First-principles data

Q: What does r2SCAN+rVV10 on rescaled r2SCAN geometries give for diffusion of interstitial H in dinickel silicide (Ni2Si) [Pnma] (remark: not checked against measurements; reaching this path from the most stable site may cost more)?
A: The migration barrier for diffusion within the (100) plane (without zero-point energy) is 0.49 eV and the migration barrier for diffusion within the (100) plane (with zero-point energy from r2SCAN) is 0.51 eV.